Calculations on TaSnS4 in P2/m (in the unit cell of TaSnSe4) with r2SCAN+D3(BJ) yield a density of states at the Fermi level of 0.458 states/eV per atom.
Calculations on AuSi4 in Ccce (pressurized to 10 GPa) with r2SCAN+SOC yield a density of states at the Fermi level of 0.364 states/eV per atom.
With PBE, we obtain for Hf2NbC3 in P-3m1 a density of states at the Fermi level of 0.267 states/eV per atom.
Calculations on CaGa5 in F-43m (pressurized to 0.5 GPa) with LDA yield a density of states at the Fermi level of 0.594 states/eV per atom.
With TPSS, we obtain for HfCl3 in P-31m a density of states at the Fermi level of 0.727 states/eV per atom.
Calculations on Sc3TlN in Pm-3m with PBEsol yield a density of states at the Fermi level of 0.452 states/eV per atom, a shear modulus (Hill average) of 87.79 GPa, a Young's modulus (Hill average) of 210.4 GPa, an elastic constant C11 of 236.8 GPa, an elastic constant C12 of 56.12 GPa and an elastic constant C44 of 86.13 GPa.
Calculations on VC in P6_3/mmc (initial structure: NiAs type) with WC yield a density of states at the Fermi level of 0.757 states/eV per atom and a mean Fermi velocity of 2.803 10⁵ m/s.
With rSCAN, we obtain for zeta′-Ag2Ga (pressurized to 6 GPa) (remark: doubtful) a density of states at the Fermi level of 0.316 states/eV per atom.